rhombohedral Li₃S₃SeV [R3m] | LDA | volume per atom 24.6 Å3/atom
monoclinic strontium nickel palladium selenide Sr₂NiPdSe₄ [C2/m] | SevenNet-0 (machine-learned potential) | volume per atom 25.9 Å3/atom
orthorhombic magnesium zinc selenide MgZnSe₂ [Pmn2₁] | SevenNet-0 (machine-learned potential) | volume per atom 25.3 Å3/atom
monoclinic As₆B₃GaIn₆P₄ [C2] | r²SCAN | volume per atom 21.9 Å3/atom
tetragonal cesium sodium tantalum sulfide CsNa₂TaS₄ [I4̄2m] | r²SCAN | volume per atom 29.6 Å3/atom
Fe2Pd2Ni5 [C2/m] | HSE06 | volume per atom 12.6 Å3/atom
monoclinic Ba₄GeI₂Te [P2/m] | SevenNet-l3i5 (machine-learned potential) | volume per atom 45.6 Å3/atom
monoclinic Pt₂STe₃ [C2/m] | rVV10 | volume per atom 26.7 Å3/atom
tetragonal SSe₄Sr₅ [I4/mmm] | MACE-MPA-0 (machine-learned potential) | volume per atom 30.6 Å3/atom
orthorhombic Al₂Ir₂NiZnZr₃ [Amm2] | PBEsol | volume per atom 16.4 Å3/atom
InAl2BP4 [Amm2] | GFN1-xTB (tight binding) | volume per atom 20.2 Å3/atom
Ni3Ag3Au2In16 [I222] | SevenNet-l3i5 (machine-learned potential) | volume per atom 21.5 Å3/atom